{"formula": "GaHgTeI", "case": "neutral Ga-on-Te antisite defect (Ga_Te) in a sheet, 36-atom supercell", "xc": "HLE16", "net magnetic moment of the simulation cell (spin only) [Bohr magnetons]": 1, "largest atomic spin magnetic moment [Bohr magnetons]": 0.166}
{"formula": "yttrium silver sulfide YAgS2", "sg": "P-421m", "case": "neutral vacancy on the Y sublattice (V_Y), 32-atom cell, chemical potentials of the pure elements", "xc": "r2SCAN", "defect formation energy [eV]": 8.63}
{"formula": "LuNbO4", "sg": "C2/m", "case": "(001) surface, 6.7 Å film", "xc": "HISS+SOC", "valence band maximum below the vacuum level [eV]": 8.96}
{"formula": "intermetallic V3Ag2(110) surface", "sg": "I4/mmm", "case": "slab thickness = 6.4 Å", "xc": "BLYP", "remark": "doubtful: it includes the strain energy of another functional's geometry", "surface energy per unit area [J m⁻²]": 1.31}
{"formula": "scandium titanium tin nitride ScTiSnN", "sg": "P-3m1", "case": "O dopant on a N site (O_N) (next to 6 Ti), 1 in every 8 substituted", "xc": "HSE06", "energy of substitution [eV]": -0.87}
{"formula": "intermetallic Ag2Cu5(11-20) surface", "sg": "R-3m", "case": "slab thickness = 5.3 Å", "xc": "PBEsol", "density of states within about 0.2 eV of the Fermi energy [states/eV per atom]": 0.331}
{"formula": "ordered Hg0.6Zn0.4Te", "sg": "R3m", "xc": "Stillinger-Weber (force field)", "shear modulus (VRH average) [GPa]": 16.51, "E_Hill [GPa]": 44.36, "elastic stiffness constant C11 [GPa]": 75.73, "elastic stiffness constant C12 [GPa]": 37.52, "elastic stiffness constant C13 [GPa]": 32.56, "elastic stiffness constant C33 [GPa]": 68.48}
{"formula": "intermetallic Sc4PdZnGa2", "case": "slab model of the (11-20) surface, ≈9-Å-thick layer, film plane {110} in the underlying cubic frame, outermost Ga exchanged for In", "xc": "HSE12s", "electron work function [eV]": 3.82}
{"formula": "molybdenum diphosphide", "sg": "Cmc21", "case": "Pt dopant on a Mo site (Pt_Mo), 1 in every 12 substituted", "xc": "PBEsol", "density of states within about 0.4 eV of the Fermi energy [states/eV per atom]": 0.232}
{"formula": "intermetallic MgPtPdAg", "sg": "Pmmm", "case": "neutral vacancy on the Mg sublattice (V_Mg), 32-atom cell, chemical potentials of the pure elements", "xc": "LDA", "remark": "doubtful: it includes the strain energy of another functional's geometry", "defect formation energy [eV]": 4.00}
{"formula": "6H-BaRuO3", "sg": "P63/mmc", "xc": "optB88-vdW", "density of states within about 0.4 eV of the Fermi energy [states/eV per atom]": 0.672}
{"formula": "intermetallic Pt2In3", "sg": "P-3m1", "case": "Tl dopant on an In site (Tl_In) (11-fold site), 1 in every 18 substituted", "xc": "r2SCAN+SOC", "density of states within about 0.4 eV of the Fermi energy [states/eV per atom]": 0.239}
{"formula": "sodium hexafluorobismuthate", "sg": "R-3", "case": "neutral vacancy on the Na sublattice (V_Na), 32-atom cell, chemical potentials of the pure elements", "xc": "r2SCAN+D3(BJ)-ATM", "remark": "doubtful: it includes the strain energy of another functional's geometry", "defect formation energy [eV]": 8.45}
{"formula": "intermetallic Rh2PtAl", "sg": "I-4m2", "xc": "HSE03", "density of states within about 0.4 eV of the Fermi energy [states/eV per atom]": 0.816}
{"formula": "Ga2GeTe", "sg": "I-42d", "xc": "vdW-DF2", "remark": "doubtful: it includes the strain energy of another functional's geometry", "formation energy from the elements [eV atom⁻¹]": -0.17}
{"formula": "Al7As2Sb5", "sg": "R3m", "case": "Pb dopant on an Al site (Pb_Al) (site 3 of 7), 1 in every 21 substituted", "xc": "r2SCAN", "calculated widest DOS gap near the Fermi level EF [eV]": 0.236, "calculated occupied-unoccupied gap [eV]": 0.000}
{"formula": "intermetallic IrIn5", "sg": "Pmma", "case": "neutral vacancy on the In sublattice (V_In) (site 3 of 4), 24-atom supercell", "xc": "r2SCAN", "remark": "doubtful: the result may have an error that comes from the set-up or the analysis", "average displacement of first-nearest-neighbor atoms away from the defect site [angstrom]": -0.107}
{"formula": "rubidium calcium hydride Rb2CaH4", "sg": "I4/mmm", "xc": "r2SCAN", "CBM effective mass [mₑ]": 0.78}
{"formula": "ZrSnPt2S8", "sg": "P3m1", "case": "neutral S vacancy (site 5 of 8), 36-atom cell, from the pure elements", "xc": "HSE06", "remark": "doubtful: it includes the strain energy of another functional's geometry", "defect formation energy [eV]": 1.96}
{"formula": "U2SiGeO8", "sg": "I-4", "case": "N substituting for O (next to 1 Ge), 12.5% N", "xc": "HSE06", "remark": "doubtful: the run may have ended in a false, metastable or unconverged electronic or spin state", "calculated widest DOS gap near the Fermi level EF [eV]": 1.305, "calculated occupied-unoccupied gap [eV]": 1.305, "largest atomic spin magnetic moment [Bohr magnetons]": 1.873}
{"formula": "barium nickel germanide BaNiGe", "sg": "Cmce", "case": "(001) face, slab thickness = 11.6 Å", "xc": "PBEsol", "electron work function [eV]": 3.98}
{"formula": "Ag2F5", "sg": "P-1", "xc": "PBEsol", "length of lattice vector a [angstrom]": 5.918, "b-axis lattice constant [angstrom]": 5.929, "c lattice constant [angstrom]": 7.445}
{"formula": "monoclinic Gd2O3", "sg": "C2/m", "case": "Ta substituting for Gd (site 1 of 3), 1 in 12", "xc": "N12", "net magnetic moment of the simulation cell (spin only) [Bohr magnetons]": 75, "largest atomic spin magnetic moment [Bohr magnetons]": 6.696}
{"formula": "AsTe2", "sg": "P-3m1", "case": "(10-11) surface, 15.0 Å film", "xc": "PBEsol+D3(BJ)", "remark": "doubtful", "density of states within about 0.2 eV of the Fermi energy [states/eV per atom]": 0.491}